First-principles data

Ca3ZnAl3Si2 (P-62m) / DFT (r2SCAN) / interband ε2 (0.5 eV): 25 / interband ε2 (0.75 eV): 14 / interband ε2 (1 eV): 17 / interband ε2 (1.25 eV): 32 / interband ε2 (1.5 eV): 32 / interband ε2 (2 eV): 26
Ta3AlB4 (Pmmm) / DFT (r2SCAN) / interband ε2 (3 eV): 22 / interband ε2 (5 eV): 10